Calculated properties

r2SCAN gives LaO3 [P-4m2] a mean atomic volume of 14.3 Å^3/atom.

r2SCAN predicts that Pd2Nb3Se2S4 [R3m] (spin polarization neglected) has a mean atomic volume of 18.9 Å^3/atom.